Computed values

| formula | space group | system | functional | remark | result |
|---|---|---|---|---|---|
| amorphous InGaZnO₄ with a low mass density of 5.24 g cm⁻³ | - | O atom (of a hydroxyl; neighbours Ga at 1.85 Å (which has 4 O), In at 2.18 Å (5 O); H at 0.992 Å; 0.99 Å from the defect) at interstitial H (charge -1; as a hydroxyl; nearest metals Ga at 2.5 Å, In at 2.6 Å, Zn at 2.8 Å, In at 3.0 Å and In at 3.1 Å) | HSE06 ΔSCF on r2SCAN geometries | a learned potential made the glass; metals trap two of the electrons, and in HSE06 such forms are almost never as stable as charge +1; without the cell's charged background, about 0.2 eV higher per unit of positive charge | O 1s binding energy relative to the average for oxygen in the defect-free film 0.85 eV |
| quartz (silicon(IV) oxide) | #154 | Sc-on-Si substitution, charge -1, atom: O with 1 Si at 1.58 Å and 1 Sc at 1.95 Å, 1.9 Å from the defect | HSE06 ΔSCF on r2SCAN geometries | such values missed their lab check | O 1s core-level shift (CLS) referenced to the ideal bulk crystal -2.79 eV |
| HfZrO4 | Pc | Pt on Hf's site, polar orthorhombic phase, Hf and Zr in alternate (001) planes, charge 0, atom: O with 1 Hf at 2.01 Å and 2 Zr at 2.02 to 2.13 Å, 2.9 Å from the defect | HSE06 ΔSCF on r2SCAN geometries | such values missed their lab check | O 1s BE shift referenced to the same crystallographic site in the pristine host -0.63 eV; O 1s BE shift referenced to the mean over O sites in the pristine host -0.39 eV |
| a-In-Zn-O (cation ratio In:Zn = 1:3) | - | O atom (neighbours Zn at 1.87 Å (which has 3 O), Zn at 2.06 Å (5 O), In at 2.09 Å (5 O), Zn at 2.13 Å (5 O); 2.45 Å from the defect) at an O vacancy (charge +2; the missing O was bonded to 1 In and 3 Zn; nearest metals Zn at 2.0 Å, Zn at 2.3 Å, In at 2.6 Å, Zn at 2.7 Å and Zn at 3.3 Å) | r2SCAN ΔSCF | not checked against measurements; a learned potential made the glass; without the cell's charged background, about 0.2 eV higher per unit of positive charge | O 1s binding energy relative to the average for oxygen in the defect-free film 0.17 eV |
| bare Ir(111) surface | - | O atom (bonded to H and C) of intact adsorbed EtCOOH, adsorbed at an areal density of 0.98/nm² | RPBE ΔSCF on r2SCAN+rVV10 geometries | not checked against measurements | core-level O 1s binding-energy shift (relative to O bonded to H and C in gaseous EtCOOH, after adding the adsorbate-free surface's work function) -1.49 eV |
| Si(001)–SiO₂ interface model 3 | - | O atom (bonded to 2 Si at 1.56 to 1.75 Å with an angle of 136°; 2.3 Å from the defect's centre; 3.1 Å into the amorphous SiO2 from the interface) at interstitial H (charge -1; 4.5 Å into the amorphous SiO2 from the interface) in a stack | r2SCAN ΔSCF on HSE06 geometries | atoms' shifts narrowly missed their lab check; one small model of the interface | O 1s binding energy shift with respect to the same atom without the defect -2.68 eV |
| cubic yttrium sesquioxide | - | defect pair of H at an interstitial site and a F-on-O substitution, charge 0, atom: O with 4 Y at 2.19 to 2.35 Å, 4.6 Å from the defect | HSE06 ΔSCF on r2SCAN geometries | such values missed their lab check | O 1s core-level shift (CLS) referenced to the ideal bulk crystal 0.25 eV |
| a-InGaZnO (In:Ga:Zn = 1:1:2) | - | O atom (of a hydroxyl; neighbours Zn at 2.03 Å (which has 4 O), Zn at 2.11 Å (5 O), In at 2.18 Å (6 O); H at 0.983 Å; 0.98 Å from the defect) at interstitial H (charge +1; as a hydroxyl; nearest metals In at 2.5 Å, Zn at 2.5 Å, Zn at 2.5 Å, Ga at 2.9 Å and In at 3.2 Å) | r2SCAN ΔSCF | a learned potential made the glass; without the cell's charged background, about 0.2 eV higher per unit of positive charge | O 1s binding energy relative to the average for oxygen in the defect-free film 1.87 eV |
| amorphous SiO2 on amorphous InGaZnO4 (model 2) | - | O atom (bonded to 2 Si at 1.62 to 1.64 Å with an angle of 136°; 2.9 Å from the defect's centre; 6.3 Å into the amorphous SiO2 from the interface) at an O vacancy with added NH (charge 0; 6.3 Å into the amorphous SiO2 from the interface) in a stack | HSE06 ΔSCF | atoms' shifts narrowly missed their lab check; one small model of the interface; includes this model's interface dipole | ΔBE(O 1s) vs. the interior mean of defect-free amorphous InGaZnO₄ 1.79 eV |
| anatase TiO2 | I41/amd | Mg on Ti's site, charge -2, atom: O with 2 Ti at 1.86 to 1.87 Å and 1 Mg at 2.10 Å, 2.1 Å from the defect | PBEsol ΔSCF on r2SCAN geometries | such values missed their lab check | O 1s core-level shift (CLS) referenced to the ideal bulk crystal -0.40 eV |
| a-In-Ga-O (cation ratio In:Ga = 1:2) | - | O atom (neighbours Ga at 1.89 Å (which has 5 O), Ga at 2.07 Å (5 O), In at 2.09 Å (5 O), In at 2.22 Å (6 O); 3.97 Å from the defect) at an O vacancy (charge +2; the missing O was bonded to 2 In and 1 Ga; nearest metals Ga at 2.1 Å, In at 2.4 Å, In at 2.7 Å, Ga at 3.0 Å and Ga at 3.4 Å) | LAK ΔSCF on r2SCAN geometries | not checked against measurements; a learned potential made the glass; without the cell's charged background, about 0.2 eV higher per unit of positive charge | O 1s binding energy relative to the average for oxygen in the defect-free film 0.29 eV |
| bare Cu(111) surface | - | O atom (in CO; bonded to C) of reacted COS (split into CO (on Cu) and S (on Cu)), adsorbed at an areal density of 1.14/nm² | PBEsol ΔSCF on r2SCAN+rVV10 geometries | not checked against measurements; other products may be lower | chemical shift of the oxygen 1s binding energy relative to oxygen bonded to carbon in COS vapour, corrected by adding the work function of the adsorbate-free surface -4.01 eV |
| α-aluminum(III) oxide | - | interstitial O, charge 0, atom: O with 1 O at 1.47 Å and 2 Al at 1.84 to 1.92 Å, part of the defect | r2SCAN ΔSCF | such values missed their lab check | O 1s core-level shift (CLS) referenced to the ideal bulk crystal 1.41 eV; O 1s BE shift due to initial-state effects, relative to the perfect lattice 1.66 eV; final-state contribution to the O 1s core-level shift relative to the perfect crystal -0.25 eV |
| SiO₂ on 4H-SiC(0001) and (000-1) | - | O atom (bonded to 2 Si at 1.62 to 1.63 Å with an angle of 147°; 3.2 Å from the defect's centre; 3.8 Å into the amorphous SiO2 from the interface at the Si face (0001) of 4H-SiC) at a Si dangling bond (backed by three O) (charge 0; spin moment 1 μB; 4.6 Å into the amorphous SiO2 from the interface at the Si face (0001) of 4H-SiC) in a stack | r2SCAN ΔSCF on HSE06 geometries | atoms' shifts narrowly missed their lab check; one small model of the interface; the mean of any spin-split line | O 1s binding energy shift with respect to the same atom without the defect -0.01 eV |
| a-InGaZnO (In:Ga:Zn = 3:1:2) | - | O atom (neighbours In at 2.10 Å (which has 5 O), In at 2.19 Å (5 O), In at 2.20 Å (6 O), In at 2.22 Å (6 O)), undefected host, quenched structure no. 1 | HSE06 ΔSCF on r2SCAN geometries | not checked against measurements; a learned potential made the glass | O 1s binding energy relative to the average for oxygen in the defect-free film 0.26 eV |
| bromellite (beryllium monoxide) | - | oxygen–beryllium divacancy, charge 0, atom: O with 3 Be at 1.54 to 1.56 Å, 1.8 Å from the defect | PBEsol ΔSCF on r2SCAN geometries | such values missed their lab check | O 1s core-level shift (CLS) referenced to the ideal bulk crystal -1.70 eV |
| bare monoclinic HfO2(001) | - | O atom (in C5H7O2; bonded to C, and to Hf of the surface; accepting an H bond from O) of reacted acetylacetone (enol) (split into C5H7O2 (on Hf) and H (on O)), coverage 0.95 per nm² | r2SCAN ΔSCF on r2SCAN+rVV10 geometries | not checked against measurements; the surface is metastable, as it has a lower form; other products may be lower | O 1s CLS w.r.t. the C-bound O site of gas-phase H(acac) 0.83 eV; initial-state part of the O 1s shift (relative to O bonded to C in gaseous Hacac) 2.13 eV; final-state (screening) part of the O 1s shift (relative to O bonded to C in gaseous Hacac) -1.30 eV |
| TiN(001)/a-HfO₂/TiN(001) stack with 5.2 extra O atoms per nm² | - | O atom (bonded to 1 Si at 1.66 Å and 2 Hf at 2.23 to 2.27 Å; bonded to the added Si; 2.0 Å into the amorphous HfO2 from the electrode's outer plane) at Si on Ti's site (0.9 Å outside the electrode's outer plane) in a stack | PBEsol ΔSCF on r2SCAN geometries | atoms' shifts narrowly missed their lab check; one small model of the interface; the stack has a lower, rebuilt form; includes a wider rearrangement of the stack; atoms move off their sites; the shift's zero is unsure by a few tenths of an eV | O 1s BE shift (reference: mean peak position in defect-free amorphous HfO₂, 3–5.5 Å from the metal) 0.47 eV; initial-state O 1s binding-energy shift with respect to the mean peak position 3–5.5 Å from the metal in amorphous HfO₂ without the defect 0.30 eV; O 1s core-level shift due to final-state effects, taking as reference the mean line 3 to 5.5 Å from the metal in the defect-free amorphous HfO₂ layer 0.17 eV |
| bare C54-phase TiSi₂(001) | - | O atom (bonded to Si and Ti of the surface) of adsorbed atomic O, adsorbed at an areal density of 0.64/nm² | RPBE ΔSCF on r2SCAN+rVV10 geometries | not checked against measurements; the thin slab distorts; the surface is metastable, as it has a lower form | E_B(O 1s) + Φ(adsorbate-free surface) − E_B(O 1s of O bonded to 2 H in gas-phase H₂O) -6.36 eV |
| bilayer of a-HfO₂ on top of a-InGaZnO₄ | - | O atom (bonded to 2 Ga at 1.84 to 1.88 Å and 1 In at 2.07 Å; 4.5 Å from the defect's centre; 4.3 Å into the amorphous InGaZnO4 from the interface) at an O vacancy (charge +2; 6.5 Å into the amorphous InGaZnO4 from the interface) in a stack | r2SCAN ΔSCF on HSE06 geometries | atoms' shifts narrowly missed their lab check; one small model of the interface | O 1s binding energy shift with respect to the same atom without the defect 0.49 eV |
| a-In-Ga-O (cation ratio In:Ga = 3:1) | - | O atom (neighbours In at 2.00 Å (which has 5 O), In at 2.07 Å (5 O), In at 2.10 Å (6 O)), undefected host, quenched structure no. 2 | HSE06 ΔSCF on r2SCAN geometries | not checked against measurements; a learned potential made the glass | O 1s binding energy relative to the average for oxygen in the defect-free film -0.19 eV |
| beta-Ga2O3 | C2/m | Cl on O's site, charge +1, on the O site with 3 Ga at 1.84 to 1.94 Å, atom: O with 4 Ga at 1.89 to 2.06 Å, 2.9 Å from the defect | PBEsol ΔSCF on r2SCAN geometries | such values missed their lab check | O 1s BE shift referenced to the same crystallographic site in the pristine host 0.53 eV; O 1s BE shift referenced to the mean over O sites in the pristine host 0.64 eV |
| orthorhombic HfO2(100) on amorphous SiO2 | - | O atom (bonded to 2 Si at 1.67 to 1.71 Å and 2 Hf at 2.47 to 2.52 Å; 0.3 Å into the amorphous SiO2 from the interface) in a stack | PBEsol ΔSCF on HSE06 geometries | atoms' shifts narrowly missed their lab check; one small model of the interface; includes this model's interface dipole | O 1s binding energy minus its mean value inside the orthorhombic HfO₂ 2.38 eV; initial-state part of the O 1s shift (relative to the mean line inside the orthorhombic HfO2) 1.44 eV; final-state (screening) part of the O 1s shift (relative to the mean line inside the orthorhombic HfO2) 0.94 eV |
| amorphous ZrO2 between TiN(001) electrodes | - | O atom (bonded to 1 Ti at 2.07 Å and 3 Zr at 2.11 to 2.16 Å; 2.0 Å into the amorphous ZrO2 from the electrode's outer plane) in a stack | r2SCAN ΔSCF | atoms' shifts narrowly missed their lab check; one small model of the interface; the stack has a lower, rebuilt form; the shift's zero is unsure by a few tenths of an eV | ΔBE(O 1s) vs. the mean in amorphous ZrO₂ at 3–5.5 Å from the metal 0.25 eV |
| bare TiN(100) surface | - | O atom (bonded to O, and to Ti of the surface; one of 2 alike) of intact adsorbed O3, adsorbed at an areal density of 0.86/nm² | r2SCAN ΔSCF on r2SCAN+rVV10 geometries | not checked against measurements; at best metastable, as a reacted form is lower | O 1s core-level shift (CLS) in binding energy from O bonded to O in the free O₃ molecule, after addition of the adsorbate-free work function -8.10 eV; O 1s core-level shift in the initial-state approximation (referenced to O bonded to O in gas-phase O₃, with the pre-adsorption work function added) -3.68 eV; O 1s binding-energy shift due to final-state effects (relative to O bonded to O in O₃ gas, with the adsorbate-free surface's work function added) -4.42 eV |
| amorphous Al2O3 on amorphous InGaZn4O7 | - | O atom (bonded to 1 H at 0.96 Å, 2 Zn at 1.96 to 2.09 Å and 1 In at 2.22 Å; bonded to the added H; 2.9 Å into the amorphous InGaZn4O7 from the interface) at Si on Zn's site with added H (charge +3; 2.3 Å into the amorphous InGaZn4O7 from the interface) in a stack | PBEsol ΔSCF on HSE06 geometries | atoms' shifts narrowly missed their lab check; one small model of the interface; includes a wider rearrangement of the stack | ΔBE(O 1s) vs. the interior mean of defect-free amorphous InGaZn₄O₇ 2.11 eV; initial-state term of the O 1s XPS chemical shift, measured from the mean peak position within the amorphous InGaZn₄O₇ layer of the model without the defect 1.15 eV; O 1s CLS, screening part (ref. mean line inside defect-free a-InGaZn₄O₇) 0.96 eV |
| Si(100)-(2×1), with one H on each dimer atom | - | O atom (in CO2; bonded to C, and to Si of the surface) of reacted CO2 (inserted into a surface Si-Si bond), coverage 0.85 per nm² | PBEsol ΔSCF on r2SCAN+rVV10 geometries | not checked against measurements; other products may be lower | O 1s core-level shift (CLS) from the line of O bound to C in gas-phase CO₂ -4.60 eV |
| wurtzite zinc monoxide | - | Cd-on-Zn substitution, charge 0, atom: O with 3 Zn at 1.95 to 1.96 Å and 1 Cd at 2.16 Å, 2.2 Å from the defect | HSE06 ΔSCF on r2SCAN geometries | such values missed their lab check | O 1s core-level shift (CLS) referenced to the ideal bulk crystal -0.17 eV |
| zircon (ZrSiO₄) | - | Zr vacancy, charge -2, atom: O with 1 O at 1.49 Å, 1 Si at 1.71 Å and 1 Zr at 2.38 Å, 2.3 Å from the defect | r2SCAN ΔSCF | such values missed their lab check; less sure, as charge may have moved towards the hole | O 1s core-level shift (CLS) referenced to the ideal bulk crystal 1.88 eV; final-state contribution to the O 1s core-level shift relative to the perfect crystal -0.17 eV |
| a-InGaZnO (In:Ga:Zn = 1:1:4) | - | O atom (neighbours Ga at 1.80 Å (which has 4 O), Zn at 1.97 Å (4 O), In at 2.30 Å (6 O); 2.45 Å from the defect) at interstitial H (charge -1; as H on metal; nearest metals In at 1.8 Å, Ga at 2.4 Å, Zn at 2.6 Å, Zn at 2.7 Å and Ga at 3.3 Å) | r2SCAN ΔSCF | not checked against measurements; a learned potential made the glass; usually not the lowest form at this charge; without the cell's charged background, about 0.2 eV higher per unit of positive charge | O 1s binding energy relative to the average for oxygen in the defect-free film -0.31 eV |
| amorphous Al2O3 on amorphous In3GaZn2O8 | - | O atom (bonded to 2 Al at 1.79 to 1.80 Å, 1 Zn at 2.02 Å and 1 In at 2.41 Å; 3.2 Å from the defect's centre; 0.7 Å into the amorphous In3GaZn2O8 from the interface) at an O vacancy with added NH (charge +3; spin moment 1 μB; 1.0 Å into the amorphous In3GaZn2O8 from the interface) in a stack | r2SCAN ΔSCF on HSE06 geometries | atoms' shifts narrowly missed their lab check; one small model of the interface; the mean of any spin-split line; includes a wider rearrangement of the stack; atoms move off their sites | O 1s binding energy shift with respect to the same atom without the defect 1.63 eV |
| monoclinic zirconium(IV) oxide | #14 | W-on-Zr substitution, charge +2, atom: O with 1 W at 1.87 Å and 2 Zr at 2.23 to 2.29 Å, 1.9 Å from the defect | r2SCAN ΔSCF | such values missed their lab check | O 1s BE shift referenced to the same crystallographic site in the pristine host 1.31 eV; O 1s BE shift referenced to the mean over O sites in the pristine host 1.09 eV; initial-state contribution to the O 1s core-level shift relative to the same site in the perfect crystal 1.60 eV; final-state term of the O 1s CLS (referenced to the equivalent site in the defect-free bulk) -0.29 eV |